Calculated properties

Within transition-state theory on optB88-vdW//r2SCAN+rVV10, the reaction Mo(CO)6 → Mo(CO)5* + CO* at a full inhibitor layer of pyridine (bound by pyridine → C5H4N* + ½ H2; 4.5 per nm²), less one molecule per cell, on clean (100) surface of TiN (1.78 nm² surface unit cell, gas-phase pressure of 10 Pa) (remark: not checked against measurements; with estimated vibrations) is found to have a log10 of the reverse rate constant in s⁻¹ at 250 °C of 5.9.
The reaction Zr(NMe2)4 → C8H23N4Zr* + H* (by C-H scission; Zr(NMe2)4 = tetrakis(dimethylamido)zirconium) at a full inhibitor layer of aniline (bound by aniline → C6H6N* + ½ H2; 2.7 per nm²), less one molecule per cell, on clean (110) facet of W (1.48 nm² surface unit cell, gas-phase pressure of 10 Pa) was studied in transition-state theory on rev-vdW-DF2//r2SCAN+rVV10 (remark: not checked against measurements; with estimated vibrations), where its log10 of the reverse rate constant in s⁻¹ at 250 °C equals 1.9 and its log10 of the reaction probability at 250 °C equals -8.1.